{"formula": "Tl2SiSe3", "sg": "P-1", "xc": "r2SCAN+rVV10", "electron effective mass [m_e]": 0.47}
{"formula": "MgZn2O3", "sg": "P-3m1", "xc": "r2SCAN", "electron effective mass [m_e]": 0.28}
{"formula": "orthorhombic CoMgO4Pd", "sg": "Imma, no. 74", "xc": "r2SCAN+U", "electron effective mass [m_e]": 0.80}
{"formula": "monoclinic H2InO14Rb3Si5", "sg": "Cc, no. 9", "xc": "r2SCAN", "electron effective mass [m_e]": 0.48}
{"formula": "orthorhombic C5H9GdN2O8", "sg": "C2221, no. 20", "xc": "r2SCAN+rVV10", "electron effective mass [m_e]": 20.00}
{"formula": "orthorhombic ScCmO3", "sg": "Pnma, no. 62", "xc": "r2SCAN", "electron effective mass [m_e]": 3.20}
{"formula": "triclinic F4SnZn", "sg": "P1, no. 1", "xc": "r2SCAN", "electron effective mass [m_e]": 1.00}
{"formula": "monoclinic Fr2NpS3", "sg": "C2/c, no. 15", "xc": "r2SCAN+rVV10", "electron effective mass [m_e]": 7.80}
{"formula": "tetragonal N2SiSr", "sg": "I-42d, no. 122", "xc": "r2SCAN", "electron effective mass [m_e]": 1.30}
{"formula": "orthorhombic BFe3O6", "sg": "Pnma, no. 62", "xc": "r2SCAN+U", "electron effective mass [m_e]": 7.60}
{"formula": "triclinic CsH2InO8P2", "sg": "P-1, no. 2", "xc": "r2SCAN", "electron effective mass [m_e]": 0.52}
{"formula": "KTbMgBr6", "sg": "P-31c", "xc": "r2SCAN+rVV10", "electron effective mass [m_e]": 2.30}